DFT results

crystal, space group, method, remark, ΔHf [eV atom⁻¹]
tetragonal Cd2GeSiAs4, "I-4, #82", HSE06, -, -0.18
Ta2Au, I4/mcm, HSE06, doubtful: it includes the strain energy of another functional's geometry, 0.11
KNaIn2I4, P2/m, r²SCAN, -, -1.15
PbSnSSe, R-3m, r²SCAN, -, -0.54
rhombohedral ordered Ba0.5Sr0.5Te, "R3m, #160", HSE06, doubtful: it includes the strain energy of another functional's geometry, -1.93
tetragonal CdZnSn2As4, "I-4, #82", r²SCAN, -, -0.23
tetragonal K2MnF2Cl4, "I4/mmm, #139", rMS-RPBEl, -, -1.80
V4ZrS5Se5, P3m1, LDA, doubtful: it includes the strain energy of another functional's geometry, -0.92
trigonal InAl3N2P2, "P3m1, #156", rMS-RPBEl, -, -0.34
tetragonal SrPtPdGa2, "I-4m2, #119", HSE06, doubtful: it includes the strain energy of another functional's geometry, -0.84
hexagonal HfPdNiAl, "P63mc, #186", SOGGA, -, -0.72
monoclinic SrHfP2O8, "C2/m, #12", r²SCAN, -, -3.08
Cd2Mg2SSe3, P3m1, GGA-PBEsol, -, -0.91
tetragonal HfZrMo2Si2, "I4mm, #107", HSE06, -, -0.68
tetragonal SrAgCuGe2, "I-4m2, #119", r²SCAN, -, -0.35
orthorhombic Ru3Pd3Ge2Si, "Amm2, #38", OFR2, -, -0.24